Formula & Symmetry & System & Functional & Remark & Result \\
\hline
tetragonal Mo2N (dimolybdenum nitride) & I41/amd & randomly distributed substitutional Cl on N sites, 3.1 defects per 100 lattice sites, i.e. 9% of the N sublattice & DFT (PBEsol) & the perfect host distorts too; even the perfect host changes shape in PBEsol, so it may not keep this structure; not fully relaxed & smallest nearest-neighbour separation between chlorine atoms 2.67 Å; d_min(Cl–N) 2.55 Å; d_min(Cl–Mo) 2.22 Å; smallest nearest-neighbour separation between nitrogen atoms 2.68 Å; d_min(N–Mo) 1.99 Å; smallest nearest-neighbour separation between molybdenum atoms 2.56 Å \\
clean (111) facet of Cu & - & reaction RuO4 → RuO3* + O* at a full inhibitor layer of butanethiol (bound by BuSH → C4H9S* + ½ H2; 6.1 per nm²), supercell area 1.48 nm², p_gas = 10 Pa & transition-state theory on r2SCAN+rVV10 & not checked against measurements; from a constrained structure, not a true saddle; includes a rearrangement of the surface; the adsorbed precursor is ionized, so this holds only at about one per cell; the inhibitors move aside, over an unknown barrier; the top may be a constrained point on the way into the layer; with estimated vibrations & Arrhenius activation energy Ea with the adsorbed state as initial state, T = 250 °C 1.15 eV; log10 of the first-order pre-exponential factor for reaction of the adsorbed species in s⁻¹ at 250 °C 12.6; log10 of the first-order rate constant for reaction of the adsorbed species, in s⁻¹, at 250 °C 1.5 \\
non-crystalline In2O3 & - & In atom (neighbours O at 2.04, 2.09 and 2.19 Å; nearest metal In at 3.19 Å; 2.46 Å from the defect) with the most spin in its sphere at an O vacancy holding one H (charge 0; as H on metal; the missing O was bonded to 3 In; nearest metals In at 2.1 Å, In at 2.5 Å, In at 2.5 Å, In at 3.3 Å and In at 3.6 Å) & DFT (r2SCAN) & not checked against measurements; a learned potential made the glass; it may ionize in a larger cell; this method's Ga and In couplings were 30 to 70% too small in two measured radicals; the isotropic part lacks core polarization; this form is never the stable one in HSE06 & ¹¹⁵In isotropic hyperfine coupling constant 4996 MHz; smallest-magnitude principal value of the ¹¹⁵In hyperfine tensor 4900 MHz; ¹¹⁵In hyperfine coupling tensor principal component (intermediate in magnitude) 4903 MHz; largest-magnitude principal value of the ¹¹⁵In hyperfine tensor 5185 MHz \\
MoO2Br2(ads) → MoO2Br(ads) + Br(ads) on the Mo(111) surface & - & - & r2SCAN+rVV10//rev-vdW-DF2 & this method puts whole depositions too far uphill & reaction energy relative to isolated adsorbed species, without coadsorbate interactions -0.67 eV \\
gas-phase EI fragmentation pathway SnCl2I2 + e⁻ → SnCl2I + I⁺ + 2e⁻ & - & - & CCSD(T)//ωB97X-D3(BJ) & not checked against measurements & minimum energy thermochemically required for the reaction at 0 K 12.61 eV \\
uncovered (111) face of rhodium & - & Al atom (in AlCl2; bonded to 2 Cl, and to 3 Rh of the surface) of reacted AlCl3 (split into AlCl2 (on Rh) and Cl (on Rh)), surface concentration Γ = 1.01 nm⁻² & r2SCAN ΔSCF on r2SCAN+rVV10 geometries & not checked against measurements; other products may be lower & Al 2p3/2 binding energy shift relative to Al bonded to 3 Cl in gas-phase AlCl3, with the work function of the adsorbate-free surface added -4.28 eV; initial-state contribution to ΔCEBE(Al 2p3/2) w.r.t. Al bonded to 3 Cl in an isolated AlCl3 molecule, with the work function φ of the adsorbate-free slab added -1.17 eV; final-state (FS) term of the Al 2p3/2 CLS (ref. Al bound to 3 Cl in AlCl3 gas, adsorbate-free surface WF added) -3.11 eV \\
corundum (aluminum oxide) & - & carbon on the oxygen site, q = -1, spin 1/2, defects at 1×10²⁶ m⁻³, phonon-electron scattering omitted, mean over crystal directions & r2SCAN + T-matrix and Boltzmann transport & this method missed its lab check on dopants that give free carriers; the defect's scattering is probably a little low; leaves out scattering by the defect's spin or reorientation & κ_lat(200 K) 68.8 W/(m·K); κ_lat(400 K) 25.6 W/(m·K); κ_lat(600 K) 16.5 W/(m·K) \\
α-cristobalite SiO2(101) at a single-silanol coverage of 4.9 groups/nm² & - & etch step (*O)3SiCl + HF(g) → (*O)3SiF + HCl(g) (HF replacing Cl), periodic slab with a lateral area of 1.63 nm² & transition-state theory on HSE06-D3(BJ)//r2SCAN+rVV10 with a ωB97M-V cluster correction & r2SCAN+rVV10 missed its lab check on barriers; a higher saddle may lie on the way & log10 of the rate of passage through the TS in s⁻¹ per free site from the gas-phase reactant at 1 Torr and 250 °C -9.3; log10 of the rate of passage through the TS in s⁻¹ per free site from the gas-phase reactant at 1 Torr and 600 °C -4.4; base-10 logarithm of the first-order rate constant in s⁻¹ for reaction of the adsorbed reactant at 25 °C -18.8; base-10 logarithm of the first-order rate constant in s⁻¹ for reaction of the adsorbed reactant at 250 °C -5.2; base-10 logarithm of the first-order rate constant in s⁻¹ for reaction of the adsorbed reactant at 600 °C 2.0 \\